DFT results

r²SCAN predicts that CaAuAl (Pnma) has a plasma energy (a) of 3.5 eV, a plasma energy (b) of 4.5 eV and a plasma energy (c) of 4.1 eV.
PBEsol + SOC gives B2 HfRu (Pm-3m) a plasma energy of 4.3 eV, a root mean square Fermi speed of 0.77 ×10⁶ m/s, a coupling weighted logarithmic mean phonon energy of 19 meV, a coupling weighted root mean square phonon energy of 21 meV, a lambda times mean square phonon energy of 53 meV² and a phonon energy below which half of lambda lies of 22 meV.
r²SCAN gives Ru5PdAl6 (Immm) a plasma energy of 5.1 eV, a root mean square Fermi speed of 0.45 ×10⁶ m/s, a coupling weighted logarithmic mean phonon energy of 22 meV, a coupling weighted root mean square phonon energy of 26 meV, a lambda times mean square phonon energy of 180 meV² and a phonon energy below which half of lambda lies of 21 meV.
r²SCAN predicts that PrPd2As2 (I4/mmm) has a plasma energy of 4.5 eV, a root mean square Fermi speed of 0.71 ×10⁶ m/s, a coupling weighted logarithmic mean phonon energy of 8.2 meV, a coupling weighted root mean square phonon energy of 12 meV, a lambda times mean square phonon energy of 77 meV² and a phonon energy below which half of lambda lies of 7.0 meV.
PBEsol + SOC predicts that Sc2PtAuGe2 (P3m1) has a plasma energy of 3.5 eV, a root mean square Fermi speed of 0.52 ×10⁶ m/s, a states of both spins at Fermi level of 0.31 per eV per atom, an electron phonon coupling lambda of 0.28, a transport electron phonon coupling of 0.30 and a phonon energy below which half of the transport coupling lies of 14 meV.
r²SCAN predicts that Y2MgCu2 (P4/mbm) has a plasma energy (a) of 4.1 eV and a plasma energy (c) of 4.1 eV.
r²SCAN predicts that Nb3B3C (Cmcm) has a plasma energy of 4.1 eV, a root mean square Fermi speed of 0.55 ×10⁶ m/s, a states of both spins at Fermi level of 0.22 per eV per atom, an electron phonon coupling lambda of 0.54, a transport electron phonon coupling of 0.67 and a phonon energy below which half of the transport coupling lies of 21 meV.
PBEsol + SOC predicts that Pt5AgP (P4/mmm) has a plasma energy of 4.4 eV, a root mean square Fermi speed of 0.37 ×10⁶ m/s, a states of both spins at Fermi level of 0.83 per eV per atom, an electron phonon coupling lambda of 0.48, a transport electron phonon coupling of 0.47 and a phonon energy below which half of the transport coupling lies of 11 meV.
r²SCAN predicts that SmNi4Si (Cmmm) has a plasma energy (a) of 3.8 eV, a plasma energy (b) of 5.0 eV and a plasma energy (c) of 4.3 eV.
r²SCAN gives ZrNi2Si2 (I4/mmm) a plasma energy of 5.4 eV, a root mean square Fermi speed of 0.54 ×10⁶ m/s, a coupling weighted logarithmic mean phonon energy of 22 meV, a coupling weighted root mean square phonon energy of 26 meV, a lambda times mean square phonon energy of 210 meV² and a phonon energy below which half of lambda lies of 19 meV.
GGA-PBEsol predicts that Fe7Al2 (P-3m1) has a plasma energy (carriers by spin, majority) of 2.9 eV, a states at Fermi level (carriers by spin, majority) of 0.37 per eV per atom, an electron phonon coupling lambda (carriers by spin, majority) of 0.23, a transport electron phonon coupling (carriers by spin, majority) of 0.23, a plasma energy (carriers by spin, minority) of 1.8 eV and a states at Fermi level (carriers by spin, minority) of 0.52 per eV per atom.
PBEsol + SOC predicts that ScSn2 (I4_1/amd) has a plasma energy (a) of 4.7 eV and a plasma energy (c) of 2.7 eV.
r²SCAN gives HoNi4B (P6/mmm) a plasma energy (a) of 2.9 eV and a plasma energy (c) of 4.9 eV.
r²SCAN predicts that Ti4As3 (I-43d) has a plasma energy of 2.6 eV, a root mean square Fermi speed of 0.23 ×10⁶ m/s, a states of both spins at Fermi level of 0.81 per eV per atom, an electron phonon coupling lambda of 0.77, a transport electron phonon coupling of 0.76 and a phonon energy below which half of the transport coupling lies of 21 meV.
PBEsol + SOC predicts that MgTaRuRh (F-43m) has a plasma energy of 1.8 eV, a root mean square Fermi speed of 0.44 ×10⁶ m/s, a states of both spins at Fermi level of 0.09 per eV per atom, an electron phonon coupling lambda of 0.04, a transport electron phonon coupling of 0.04 and a phonon energy below which half of the transport coupling lies of 20 meV.
PBEsol + SOC predicts that B2 IrAl (Pm-3m) has a plasma energy of 4.0 eV, a root mean square Fermi speed of 0.65 ×10⁶ m/s, a states of both spins at Fermi level of 0.20 per eV per atom, an electron phonon coupling lambda of 0.10, a transport electron phonon coupling of 0.07 and a phonon energy below which half of the transport coupling lies of 15 meV.
r²SCAN predicts that Zr5Si4 (P41212) has a plasma energy (a) of 2.5 eV and a plasma energy (c) of 1.7 eV.
r²SCAN gives Th2Pd (I4/mcm) a plasma energy (a) of 3.9 eV and a plasma energy (c) of 3.8 eV.
r²SCAN predicts that W2NiB2 (Immm) has a plasma energy of 3.5 eV, a root mean square Fermi speed of 0.40 ×10⁶ m/s, a coupling weighted logarithmic mean phonon energy of 25 meV, a coupling weighted root mean square phonon energy of 36 meV, a lambda times mean square phonon energy of 350 meV² and a phonon energy below which half of lambda lies of 21 meV.
r²SCAN predicts that SrY2Se3 (P-3m1) has a plasma energy of 3.1 eV, a root mean square Fermi speed of 0.51 ×10⁶ m/s, a coupling weighted logarithmic mean phonon energy of 12 meV, a coupling weighted root mean square phonon energy of 14 meV, a lambda times mean square phonon energy of 96 meV² and a phonon energy below which half of lambda lies of 11 meV.
r²SCAN predicts that Hf6RhSb2 (P-62m) has a plasma energy (a) of 1.8 eV and a plasma energy (c) of 5.5 eV.
PBEsol + SOC predicts that Pt4Si (P4/nmm) has a plasma energy (a) of 5.2 eV and a plasma energy (c) of 3.5 eV.
r²SCAN predicts that YNiP (P63/mmc) has a plasma energy (a) of 3.9 eV and a plasma energy (c) of 3.0 eV.
r²SCAN gives YPd2Ge2 (I4/mmm) a plasma energy of 5.5 eV, a root mean square Fermi speed of 0.68 ×10⁶ m/s, a states of both spins at Fermi level of 0.45 per eV per atom, an electron phonon coupling lambda of 0.51, a transport electron phonon coupling of 0.54 and a phonon energy below which half of the transport coupling lies of 11 meV.
PBEsol + SOC predicts that La2CuSb4 (P-4m2) has a plasma energy of 4.3 eV, a root mean square Fermi speed of 0.68 ×10⁶ m/s, a coupling weighted logarithmic mean phonon energy of 11 meV, a coupling weighted root mean square phonon energy of 13 meV, a lambda times mean square phonon energy of 55 meV² and a phonon energy below which half of lambda lies of 12 meV.
r²SCAN predicts that Nb8Ge (Fmmm) has a plasma energy (a) of 4.0 eV, a plasma energy (b) of 3.7 eV and a plasma energy (c) of 2.8 eV.
r²SCAN gives Y3PdZn3Si2 (P-62m) a plasma energy of 2.9 eV, a root mean square Fermi speed of 0.35 ×10⁶ m/s, a states of both spins at Fermi level of 0.48 per eV per atom, an electron phonon coupling lambda of 0.43, a transport electron phonon coupling of 0.50 and a phonon energy below which half of the transport coupling lies of 15 meV.
r²SCAN predicts that Hf5Ge3 (P6_3/mcm) has a plasma energy of 3.1 eV, a root mean square Fermi speed of 0.44 ×10⁶ m/s, a coupling weighted logarithmic mean phonon energy of 14 meV, a coupling weighted root mean square phonon energy of 16 meV, a lambda times mean square phonon energy of 70 meV² and a phonon energy below which half of lambda lies of 13 meV.
r²SCAN gives LaPd2Ga3 (P6/mmm) a plasma energy of 5.7 eV, a root mean square Fermi speed of 0.78 ×10⁶ m/s, a coupling weighted logarithmic mean phonon energy of 12 meV, a coupling weighted root mean square phonon energy of 13 meV, a lambda times mean square phonon energy of 91 meV² and a phonon energy below which half of lambda lies of 11 meV.
r²SCAN predicts that Sc3PtAl3Ge2 (P-62m) has a plasma energy of 3.1 eV, a root mean square Fermi speed of 0.37 ×10⁶ m/s, a coupling weighted logarithmic mean phonon energy of 19 meV, a coupling weighted root mean square phonon energy of 23 meV, a lambda times mean square phonon energy of 320 meV² and a phonon energy below which half of lambda lies of 20 meV.
r²SCAN predicts that Zr5Al2C3 (R-3m) has a plasma energy of 3.5 eV, a root mean square Fermi speed of 0.54 ×10⁶ m/s, a coupling weighted logarithmic mean phonon energy of 18 meV, a coupling weighted root mean square phonon energy of 29 meV, a lambda times mean square phonon energy of 290 meV² and a phonon energy below which half of lambda lies of 16 meV.
PBEsol + SOC gives BaAu2 (P6/mmm) a plasma energy of 4.2 eV, a root mean square Fermi speed of 0.73 ×10⁶ m/s, a coupling weighted logarithmic mean phonon energy of 6.1 meV, a coupling weighted root mean square phonon energy of 7.7 meV, a lambda times mean square phonon energy of 18 meV² and a phonon energy below which half of lambda lies of 5.6 meV.